Simulation summary

According to rev-vdW-DF2//r2SCAN+rVV10, the reaction C2H5* + H* → C2H6(g) (recombinative desorption) at an adatom and the nearest rest atom (N-C2H5 and Ga-H) on otherwise H-covered GaN(0001)-2×2 with N adatoms (1.05 nm² cell) (remark: r2SCAN+rVV10 missed its lab check on barriers; the reference surface relaxed to a lower form) has a forward activation energy of 3.74 eV and a barrier for the back reaction of the adsorbed products of 2.02 eV.

At the r2SCAN+rVV10 level, the reaction H* + H* → H2(g) (recombinative desorption) at the two atoms of one dimer (Si-H and Si-H) on H-terminated Si(001)-(2×1) with one P atom in the nearest equivalent surface site not bonded to the reaction site (P with no H attached, in-plane cell area 2.36 nm2) (remark: this method missed its lab check on barriers) shows a forward activation energy of 2.68 eV and a barrier for the back reaction of the adsorbed products of 0.52 eV.

According to optB88-vdW//r2SCAN+rVV10, the reaction [C4H7O]* + Ru(dmbd)(CO)3 → [C4H7O]Ru(dmbd)(CO)2* + CO (Ru(dmbd)(CO)3 = tricarbonyl(2,3-dimethylbutadiene)ruthenium) at a full inhibitor layer of butanal (bound by butanal → C4H7O* + ½ H2; 5.6 per nm²), less one molecule per cell, on bare TiN(100) (1.78 nm² cell) (remark: not checked against measurements; from a constrained structure, not a true saddle; its electronic state is in doubt) has a barrier height measured from the adsorbed state of 3.77 eV.

According to RPBE//r2SCAN+rVV10, the reaction OctSH → C8H17S* + H* (by S-H scission; OctSH = 1-octanethiol) on clean Cu(111) (1.48 nm² of surface per supercell) (remark: r2SCAN+rVV10 missed its lab check on barriers) has a barrier height measured from the adsorbed state of 0.66 eV and an apparent activation energy relative to the separated reactants of 1.19 eV.

At the rev-vdW-DF2//r2SCAN+rVV10 level, the reaction OH* + MeSO3H → O3SMe* + H2O (surface group's replacement) on hydroxylated bixbyite Y2O3(111), with 3.1 bridging OH per nm² (1.94 nm² cell) (remark: not checked against measurements; a barrierless path may exist; a higher saddle may lie on the way; a lower path may exist; the product isn't quite the equation's; the saddle covers only a later part of the step; the saddle may be that of another motion) shows an activation barrier from the start of the path of 0.01 eV, a TS energy vs. separated reactants of -1.60 eV, a barrier for the back reaction of the adsorbed products of 0.75 eV and an overall energy barrier including desorption (largest rise from any state to a later one) of 0.98 eV.

At the optB88-vdW//r2SCAN+rVV10 level, the reaction O-H* + MoCl5 → O-MoCl4* + HCl at a full inhibitor layer of aniline (bound by aniline + OH* → C6H6N* + H2O; 4.2 per nm²) on Cu2O(100) with 5.6×10¹⁴ cm⁻² bridging OH (copper native oxide model) (1.43 nm² of surface per supercell) (remark: not checked against measurements; the adsorbed precursor is ionized, so this holds only at about one per cell) shows a barrier height measured from the adsorbed state of 2.38 eV.

According to r2SCAN+rVV10, the reaction SbH3(g) → SbH2* + H* (dissociative adsorption) at facing atoms of two dimer rows (bare Si and bare Si) on bare Si(001)-2×1 (simulation box cross-sectional area: 2.36 nm2) (remark: this method missed its lab check on barriers; a state with two lone dangling bonds may have a lower, spin-polarized form; no saddle was found) has an activation barrier (from the start of the path) of 0.00 eV.

According to r2SCAN+rVV10, the reaction GeH3* → GeH* + H2(g) (elimination from an adsorbed fragment; the group's H leaves with one of its own H atoms) at the two atoms of one dimer (Ge-GeH3 and Ge-H) on Ge(001)-(2×1):H surface, apart from the reacting sites (slab model with a 2.56 nm² lateral cell) (remark: not checked against measurements; a higher saddle may lie on the way; the surface rearranged as it relaxed) has a forward activation energy of 1.74 eV and a barrier for the back reaction of the adsorbed products of 0.38 eV.